Within r2SCAN shifted to the HSE06 gap, RbPb2IO6 (No. 14) is found to have a photon energy at which the direct absorption coefficient reaches 1 μm⁻¹ of 3.99 eV, a calculated absorption onset energy minus bandgap of 0.21 eV, a photon energy at which the direct absorption coefficient reaches 10 μm⁻¹ of 4.23 eV, a direct absorption coefficient at 589 nm of 0.00 per μm and a limiting efficiency of a 0.5-micrometre-thick solar cell based on the direct absorption spectrum of 0.0 %.